First-principles data

Compound & Space group & System & Method & Remark & Result \\
\hline
amorphous In-Ga-Zn oxide (In:Ga:Zn = 3:1:2) & - & O atom (of those within 4 Å) whose 1s level changes most at an O vacancy (charge +2) & LAK with a full core hole on r2SCAN geometries & such values missed their lab check; a learned potential made the glass; some sites include a lasting rearrangement of the glass & average oxygen K-edge X-ray absorption threshold of 16 sites, taken where the cross section reaches 0.25 Mb with 1 eV broadening and calibration against the measured peak of ZnO 531.58 eV; lowest O K-edge XAS onset energy among 16 sites (at a cross section of 0.25 Mb, broadened by 1 eV, aligned to the experimental ZnO peak) 530.40 eV; oxygen K-edge X-ray absorption threshold, highest of 16 sites, taken where the cross section reaches 0.25 Mb with 1 eV broadening and calibration against the measured peak of ZnO 532.56 eV; standard deviation (1σ) of the O K-edge absorption onset over 16 sites 0.57 eV; E_centroid (O K-edge XAS, 528–548 eV, 1 eV broadening, calibrated to expt. ZnO peak, avg. of 16 sites) 538.38 eV; O K-edge absorption centroid (528–548 eV, 1 eV broadening, calibrated to the measured ZnO peak, minimum over 16 sites) 537.77 eV \\
NiAl(110) with 1.1 Br per nm² on its terrace & - & etch step *NiBr + *Br → NiBr2(g) (the Ni is an adatom, and takes Br from the terrace), periodic surface cell, 0.92 nm² in area & rev-vdW-DF2//r2SCAN+rVV10 & not checked against measurements & activation energy Ea 0.14 eV; reverse activation barrier relative to the adsorbed products 0.14 eV \\
clean Ir(111) & - & surface Ir atom (bonded to H and 9 Ir, and to Se of the adsorbate; 0.1 Å above the adsorbate-free surface's top heavy atom) beside reacted H2Se (split into Se (on Ir) and 2 × H (on Ir)), θ = 0.98 nm⁻² & PBEsol ΔSCF on r2SCAN+rVV10 geometries & its lab check passed, but had no case like this; other products may be lower & Ir 4f7/2 core-level binding energy relative to EF (calibrated against one experimental peak) 60.55 eV; ΔEB(Ir 4f7/2) relative to the substrate line -0.25 eV \\
amorphous Si3N4 with 4.3 NH2 and 4.3 NH per nm² & - & reaction [C5H7O2]* + MoCp2H2 → H* + [C5H7O2]MoH(C5H5)2 (MoCp2H2 = bis(cyclopentadienyl)dihydridomolybdenum) at a full inhibitor layer of acetylacetone (enol) (bound by Hacac + NH2* → C5H7O2* + NH3; 3.4 per nm²), 1.16 nm² cell, gas at 10 Pa & transition-state theory on rev-vdW-DF2//r2SCAN+rVV10 & not checked against measurements; a structure isn't fully relaxed; from a constrained structure, not a true saddle; its edge-sharing tetrahedra may be unusually reactive; one patch of a glass that a learned potential made; the slab has a lower form; with estimated vibrations & activation energy for reaction out of the adsorbed state from the Arrhenius equation at 250 °C 6.25 eV; lg(k/s⁻¹) for the reaction starting from the adsorbed state, 250 °C -48.7; lg of the reactive collision probability at the surface at 250 °C -61.0 \\
non-crystalline In–Ga–Zn oxide with [In]:[Ga]:[Zn] = 4:1:1 & - & O atom (bonded to 4 In; 2.64 Å from the defect) at an O vacancy holding two H (charge +2; as one H on metal and a hydroxyl; the missing O was bonded to 3 In and 1 Ga; nearest metals In at 2.2 Å, In at 2.2 Å, In at 2.3 Å, Ga at 2.4 Å and In at 3.1 Å) & LAK on r2SCAN geometries & such values missed their lab check; a learned potential made the glass & nuclear quadrupole coupling constant C_Q of ¹⁷O -2.03 MHz \\
Mo3Si & #223 & freestanding 0.43-nm-thick (100)-oriented thin film, 3 atomic planes, Mo/Si termination top and bottom, 300 K, I ∥ less conductive in-plane <100> axis & PBEsol on rescaled r2SCAN geometries & not checked against measurements & ballistic-limit G/W (chemical potential shift Δμ = -0.2 eV) 5.61 G₀/nm; ballistic-limit G/W (chemical potential shift Δμ = -0.1 eV) 5.78 G₀/nm; ballistic-limit G/W (chemical potential shift Δμ = +0.1 eV) 5.14 G₀/nm; ballistic-limit G/W (chemical potential shift Δμ = +0.2 eV) 5.17 G₀/nm \\
an adlayer of CH on Rh(111) & - & 1.01 nm² cell & rev-vdW-DF2 & - & work function at a coverage of 1.0 per nm² 5.25 eV; average Bader charge per adsorbate at a coverage of 1.0 nm⁻² -0.28 e; work function at a coverage of 4.0 per nm² 4.77 eV; average Bader charge per adsorbate at a coverage of 4.0 nm⁻² -0.28 e; work function at a coverage of 6.0 per nm² 4.46 eV; average Bader charge per adsorbate at a coverage of 6.0 nm⁻² -0.28 e \\
a-InGaZnO4 model prepared by cooling at 3 K/ps & - & Ga atom (with a share of the trapped electrons; neighbours O at 1.93, 2.03, 2.03 and 2.07 Å; nearest metal Ga at 2.60 Å; 1.21 Å from the defect) at an O vacancy holding one H (charge -1; as H on metal; the missing O was bonded to 1 In, 1 Ga and 2 Zn; nearest metals Ga at 1.2 Å, Ga at 1.7 Å, Ga at 2.8 Å, Zn at 3.0 Å and In at 3.3 Å) & HSE06 on r2SCAN geometries & such values missed their lab check; a learned potential made the glass; it may ionize in a larger cell; metals trap two of the electrons, and in HSE06 such forms are almost never as stable as charge +1; the sign means little, as η is near 1 & ⁷¹Ga quadrupole coupling C_Q (eQV_zz/h) -13.6 MHz; electric field gradient asymmetry parameter 0.89 \\
TiSi2 deposition via TiF4(g) + 3 SiH3CH3(g) → TiSi2(s) + SiF4(g) + 3 H2(g) + 3 CH4(g) & - & - & ωB97M-V with measured sublimation enthalpies and rev-vdW-DF2's formation energy of the solid & this method missed its lab check & reaction enthalpy ΔH at T = 298 K -3.04 eV \\
gas-phase ion-pair formation e⁻ + C5Me5 → C9H12⁺ (SMILES CC1=C(C)C(C)=C(C)[C]1) + CH3⁻ + e⁻ & - & parent molecule: pentamethylcyclopentadienyl radical & ωB97M-V//ωB97X-D3(BJ) & not checked against measurements; a ground state's spin is unsure & thermochemical threshold Eth(0 K) 11.67 eV \\
the reaction CH3CCH3* + O* → CH3CCH2* + OH* on W(110) & - & - & optB88-vdW//rev-vdW-DF2 & the same calculation in rev-vdW-DF2 missed its lab check & ETS − EIS, with the reactants adsorbed separately as the initial state 1.23 eV \\
hydroxylated (-111) face of monoclinic-phase HfO2 bearing 2.3 terminal and 2.3 bridging OH groups per square nanometer & - & C atom (bonded to 3 H and Si; one of 3 alike) of intact adsorbed SiMe3(OEt), θ = 0.76 nm⁻² & r2SCAN ΔSCF on r2SCAN+rVV10 geometries & not checked against measurements & core-level C 1s binding-energy shift (relative to C bonded to 3 H and Si in gaseous SiMe3(OEt)) -0.55 eV; initial-state part of the C 1s shift (relative to C bonded to 3 H and Si in gaseous SiMe3(OEt)) 0.70 eV; final-state (screening) part of the C 1s shift (relative to C bonded to 3 H and Si in gaseous SiMe3(OEt)) -1.25 eV \\
MgO & #225 & primary knock-on magnesium atom, primary knock-on atom with 6 bonds to O, given 81 eV of kinetic energy along [-1 -0.15 0.14], 12° from head-on with a bonded neighbor, aimed 0.4 Å wide of the O atom 2.0 Å ahead, one 184-atom simulation at 0 K & r2SCAN molecular dynamics & - & potential energy relative to the perfect crystal at 34.13 fs 46.94 eV; potential energy relative to the perfect crystal at 52.39 fs 52.99 eV; potential energy relative to the perfect crystal at 76.65 fs 49.40 eV; potential energy relative to the perfect crystal at 114.34 fs 39.84 eV; potential energy relative to the perfect crystal at 173.14 fs 34.66 eV; potential energy relative to the perfect crystal at 257.46 fs 27.28 eV \\
Cl at the coincidence interface of Ir(111) with O-terminated α-quartz SiO2(0001) & - & one solute atom per 0.83 nm², matched at 13:4 surface cells, rotated by 13.9°, SiO2 strained by -0.4% and -0.4% & r2SCAN & this method missed its lab check; an idealized interface, with no sites tried inside the SiO2; the partner has distorted; the fracture surfaces are metastable; the bare oxygen-rich face may have a lower form & Rice-Wang strengthening energy per solute atom (positive = strengthening, negative = embrittling), solute remaining on the Ir surface -1.96 eV; Δ(2γ_int), solute on the Ir fracture surface -0.38 J/m2 \\
interstitial Cl in a stack of amorphous HfO2 between TiN(001) electrodes with 5.2 more O per nm² & - & 2.3 Å from the electrode's outer plane at interface 1, 8.6×10¹³ per cm² & HSE06 & one site in one model; the defect moves or rebonds away from this site; includes a wider rearrangement of the stack; only its sign was checked against measurements & change in n-type Schottky barrier height, ΔSBH_n (positive with rising EWF) -0.22 eV \\
one Na atom on free-standing pristine monolayer h-BN, at 6% biaxial tension & - & - & HSE06+rVV10 on r2SCAN+rVV10 geometries & the same calculation in r2SCAN+rVV10 missed its lab check & E_ads at the most favorable site, referenced to the isolated atom, positive for binding 0.14 eV; penetration transition-state energy vs. free atom 6.70 eV \\
gaseous Sc(SiH3)3⁺ & - & doublet, rearranged, cation of: tris(silyl)scandium & ωB97X-D3(BJ) & - & Sc-Si distance (min.) 2.677 angstrom \\
wurtzite GaN & - & complex of manganese substituting for gallium and a gallium vacancy, spin-polarized, total moment 2 μB at charge state -1 and 3 μB at charge state -2 & HISS & the spin is unsure; may be a broken-symmetry spin state; such values missed their lab check & vertical emission energy for radiative capture of an electron by the defect in charge state -1 1.06 eV; vertical absorption energy for exciting an electron from the defect at charge -2 to the conduction band 2.50 eV; photon energy of vertical emission on hole capture at charge -2, if radiative 1.56 eV; vertical excitation energy from the VBM to the defect level, initial charge state -1 3.00 eV \\
gas-phase dissociative ionization e⁻ + Ru(EtCp)Me(CO) → Ru(EtCp)(CO) + CH3⁺ + 2 e⁻ & - & - & PBE0-D3(BJ)//ωB97X-D3(BJ) & not checked against measurements & thermochemical threshold Eth(0 K) 12.46 eV \\
two-atom system of uncharged Br and Lu in free space & - & lowest-lying state found, measured from the free-atom dissociation limit & scalar-relativistic MP2 & not checked against measurements & potential energy of interaction with the atoms 2.2 Å apart -4.452 eV \\
isolated Ru adatom at the B-type step of Ru(0001), triangular microfacet, with every third step-edge site occupied by Bi & - & - & r2SCAN+rVV10 & this method missed its lab check on barriers; the adatom is metastable, as it's lower once it enters or rearranges the surface; it may sink or react before it hops; the program warned about an electronic state; functionals disagree on its spin; the slab's magnetism may be an artefact; the added element's arrangement is assumed & Ea for hopping on the upper terrace 0.626 eV; activation energy for adatom hopping along the foot of the step 0.890 eV; step-descent barrier by hopping, from the upper step edge 0.798 eV; excess energy of the hop-down transition state over the terrace-hop transition state 0.580 eV; energy barrier for an adatom at the upper step edge to descend by exchange with a step-edge atom 0.544 eV; EES (exchange), descent saddle relative to terrace saddle 0.325 eV \\
gas-phase oxidative addition Ir(C2H4)Cp + HI → IrH(C2H4)CpI & - & - & ωB97X-D3(BJ) & - & atomic charge of Ir in the first reactant from Hirshfeld population analysis 0.16 e; I–H interatomic distance for the bond undergoing reaction in the second reactant 1.61 angstrom; Mayer bond order (MBO) of the reactive I–H bond in the second reactant 0.99; Hirshfeld charge of the iodine atom in the second reactant -0.06 e \\
ZnO in the NaCl (B1) structure containing 8.33% cadmium on the metal sites & - & 0 GPa, Zn44Cd4O48 quasirandom supercell, single configuration & PBEsol & not checked against measurements & unit-cell dimension a 4.305 angstrom \\
single Cs adatom on free-standing monolayer h-BN containing a B monovacancy with its 3 edge atoms substituted by O & - & - & rev-vdW-DF2 on r2SCAN+rVV10 geometries & the same calculation in r2SCAN+rVV10 missed its lab check & E_ads at the most favorable site, referenced to the isolated atom, positive for binding 0.53 eV; penetration transition-state energy vs. free atom 6.61 eV; ΔE at the most stable site, relative to an adatom on the defect-free sheet -0.23 eV; transition-state energy of through-layer migration, adatom on the pristine layer as reference 6.91 eV \\
interstitial H near the strained-Si0.5Ge0.5/Si(001) interface (pseudomorphic) & - & site 1.4 Å into the Si0.5Ge0.5 layer from interface 1, +1 charge state bonded to 1 Ge + 1 Si, -1 charge state bonded to 1 Si & HSE06 & one site in one model; one charge is only metastable; this method missed its lab check; includes rebonding & configuration-coordinate difference ΔQ between the 0 and -1 charge states 7.0 amu^½ Å \\
clean Mo(110) & - & N atom (in NH2; bonded to 2 H, and to 2 Mo of the surface; one of 2 alike) of the adsorbed product of the step N2H4 → NH2* + NH2* (N2H4 dissociates at its N-N bond), θ = 0.89 nm⁻² & r2SCAN+rVV10 & the product may have lower forms & d_N-H 1.02 angstrom; shortest N–Mo bond length to the surface 2.16 angstrom; d_max(N–Mo) to the surface 2.18 angstrom; perpendicular height above the outermost heavy atom of the adsorbate-free substrate 1.8 angstrom \\
manganese at the coincidence-lattice interface of rhodium (111) with the (0001) face of β-phase Si3N4 & - & Γ = 1/1.56 atoms/nm², 25:3 interface supercell, twisted by 30°, Si3N4 lattice strained 2% and 2% & PBEsol & not checked against measurements; an idealized interface, with no sites tried inside the Si3N4 & min E_seg vs. substitutional solute in bulk Rh (E_seg < 0: segregation favored) -0.17 eV \\
AlN & P63mc & wurtzite structure, in biaxial tension in (11-20), equal strains in the plane, free along its normal & HSE06 on r2SCAN geometries & not checked against measurements & estimated ideal biaxial strength σ_max at ε_peak(r2SCAN) 42.6 GPa \\
LaCuSi & #194 & r2SCAN-optimized geometry & r2SCAN+SOC + Boltzmann transport with a constant mean free path & the same calculation in r2SCAN missed its lab check; the mean Hall coefficient's sign depends on the scattering that is assumed; so anisotropic that a polycrystal's value can lie far from the mean & ordinary Hall effect (OHE) coefficient in a weak a-axis magnetic field at 295 K (negative for electrons) -15.9 ×10⁻¹⁰ m³/C; ordinary Hall coefficient R0 in the low-field limit (T = 295 K, H ∥ c, negative for electrons) -2.86 ×10⁻¹⁰ m³/C; orientation-averaged normal Hall coefficient at 295 K (low field, negative for n-type conduction) -11.5 ×10⁻¹⁰ m³/C \\
gas-phase dissociative ionization e⁻ + Ir(EtCp)(C2H4)2 → Ir(C2H4)2⁺ + EtCp + 2 e⁻ & - & - & PBE0-D3(BJ)//ωB97X-D3(BJ) & not checked against measurements; a ground state's spin is unsure & thermochemical threshold Eth(0 K) 11.22 eV \\
bare (100) face of TiN & - & full inhibitor layer of pyrrole (bound by pyrrole → C4H4N* + ½ H2), 1.78 nm² supercell, coverage of 3.9 molecules/nm² & rev-vdW-DF2//r2SCAN+rVV10 & r2SCAN+rVV10 missed its lab check on layers' densities and losses & mean per-molecule reaction energy (ΔE) -0.91 eV; reaction energy for re-adsorption of the most weakly bound molecule -0.85 eV \\
one oxygen atom introduced into the amorphous Ti37Al27C36 structure & - & no ZPVE, mean of per-cell values & r2SCAN & not checked against measurements; the glass itself settled at a site, which makes this unsure; a site's energy may be too low, if the glass itself settled; a most stable site has a host atom moved to another place, and a lower one may have been missed; a learned potential made the glass & E_sol (most stable site, per atom, vs. triplet O2 gas) -4.81 eV \\